We ran ωB97M-V//r2SCAN+rVV10 on the reaction [C2H3O2]* + WF6 → F* + [C2H3O2]WF5 at a full inhibitor layer of acetic acid (bound by AcOH + OH* → C2H3O2* + H2O; 3.4 per nm²) on a-SiO2 (4.1 OH/nm²) (simulation cell cross-section 1.45 nm²) (remark: not checked against measurements; an unconfirmed saddle; one patch of a glass that a learned potential made; the slab has a lower form) and found that its transition-state energy (relative to the separated reactants) is 0.90 eV and its activation barrier (from the adsorbed state) is 1.33 eV.